Calculated properties

G0W0@r2SCAN, before the exciton run on K2 O7 W2 (#14) finished: calculated band gap by G0W0, before the exciton = 4.44 eV
G0W0@r2SCAN, before the exciton run on At1 O6 Si3 (#12) finished: calculated band gap by G0W0, before the exciton = 4.39 eV
G0W0@r2SCAN, before the exciton run on F6 Ge1 O18 S6 Se2 Te2 (#2) finished: calculated band gap by G0W0, before the exciton = 3.78 eV
G0W0@r2SCAN, before the exciton run on F6 Ge1 O18 S8 Te2 (#2) finished: calculated band gap by G0W0, before the exciton = 3.86 eV
G0W0@r2SCAN, before the exciton run on Al1 Ga2 P3 (#156) finished: calculated band gap by G0W0, before the exciton = 2.49 eV
G0W0@r2SCAN, before the exciton run on C-type Lu₂O₃ finished: calculated band gap by G0W0, before the exciton = 5.89 eV
G0W0@r2SCAN, before the exciton run on Cl5 F3 Ge1 Nb1 (#2) finished: calculated band gap by G0W0, before the exciton = 3.64 eV
G0W0@r2SCAN, before the exciton run on C₁₆H₂₀B₂N₂ (#2) finished: calculated band gap by G0W0, before the exciton = 3.88 eV
G0W0@r2SCAN, before the exciton run on Au1 La1 O2 (#166) finished: calculated band gap by G0W0, before the exciton = 4.06 eV
G0W0@r2SCAN, before the exciton run on As8 Cl18 F2 (#2) finished: calculated band gap by G0W0, before the exciton = 4.73 eV
G0W0@r2SCAN, before the exciton run on C12H14BN (P1) finished: calculated band gap by G0W0, before the exciton = 3.46 eV
G0W0@r2SCAN, before the exciton run on B5 Ge1 Si1 (#8) finished: calculated band gap by G0W0, before the exciton = 2.14 eV
G0W0@r2SCAN, before the exciton run on C4 Cd1 N8 Zn3 (#121) finished: calculated band gap by G0W0, before the exciton = 4.70 eV
G0W0@r2SCAN, before the exciton run on Au3 Br1 Rb4 (#123) finished: calculated band gap by G0W0, before the exciton = 2.14 eV
G0W0@r2SCAN, before the exciton run on Ga1 Ge1 La1 O5 (#55) finished: calculated band gap by G0W0, before the exciton = 5.60 eV
G0W0@r2SCAN, before the exciton run on HgTc2O8 (P-3) finished: calculated band gap by G0W0, before the exciton = 4.38 eV
G0W0@r2SCAN, before the exciton run on Hg3 O12 Sr1 Ti4 (#193) finished: calculated band gap by G0W0, before the exciton = 3.05 eV
G0W0@r2SCAN, before the exciton run on As1 N3 Zn2 (#36) finished: calculated band gap by G0W0, before the exciton = 3.15 eV
G0W0@r2SCAN, before the exciton run on Cd2 K1 Pr1 S4 (#164) (remark: 4f levels left out) finished: calculated band gap by G0W0, before the exciton = 3.18 eV
G0W0@r2SCAN, before the exciton run on cubic BAs (F-43m) finished: calculated band gap by G0W0, before the exciton = 2.07 eV
G0W0@r2SCAN, before the exciton run on Ba1 Be1 C2 N4 (#62) finished: calculated band gap by G0W0, before the exciton = 6.27 eV
G0W0@r2SCAN, before the exciton run on chernovite (YAsO₄) finished: calculated band gap by G0W0, before the exciton = 7.19 eV
G0W0@r2SCAN, before the exciton run on Lu2 S4 Zn1 (#227) finished: calculated band gap by G0W0, before the exciton = 2.15 eV